Computed values

| crystal | space group | theory | result |
|---|---|---|---|
| Cu6Ga6Sn | Immm | r2SCAN | R(450 nm) 75 %; R(550 nm) 77 %; R(633 nm) 76 %; R(650 nm) 77 % |
| La3Pt7Ag2 | R-3m | r2SCAN | La 5d electron count per atom (filled states) 2.1; lanthanum 5d band centre (filled states only, Fermi level at zero) -3.28 eV; La 4f electron count per atom (filled states) 0.2; lanthanum 4f band centre (filled states only, Fermi level at zero) -2.52 eV; Pt 5d electron count per atom (filled states) 9.0; platinum 5d band centre (filled states only, Fermi level at zero) -3.31 eV |
| NaTlTcCl6 | P-31c | r²SCAN+rVV10 | me* 8.40 m_e |
| ErBO3 | C2/c | r2SCAN | hole effective mass mh* normal to the (001) plane 1.4 m_e; hole effective mass along b 7.8 m_e; hole effective mass along the a axis 16 m_e |
| CrNi12Sb3 | P4/mmm | r2SCAN | shortest Cr–Ni distance 2.50 angstrom; Ni–Ni nearest-neighbor distance 2.50 angstrom; shortest Ni–Sb distance 2.58 angstrom |
| ScZrCu3 | C2/m | r2SCAN | ρλ along the worst axis 37.0 ×10⁻¹⁶ Ω m² |
| Li2FeV(P2O7)2 | P1 | r²SCAN+U | Curie temperature 5.8 K; T_ord (mean field) 10 K; ΘCW -13 K |
| Au3In2Si | Cmcm | r2SCAN | Au 5d PDOS at EF (states/eV/Au atom) 0.069; In 5s PDOS at EF (states/eV/In atom) 0.11; In 5p PDOS at EF (states/eV/In atom) 0.28; Si 3p PDOS at EF (states/eV/Si atom) 0.30 |